Simulation summary

NiAs-type SnPt in P6_3/mmc, no. 194
functional: WC
density of states within about 0.2 eV of the Fermi level: 0.371 states/eV per atom
mean Fermi velocity: 10.12 10⁵ m/s

In2K3I5 in C2/m, no. 12
functional: rev-vdW-DF2
remark: doubtful: it includes the strain energy of another functional's geometry
formation energy: -1.3 eV/atom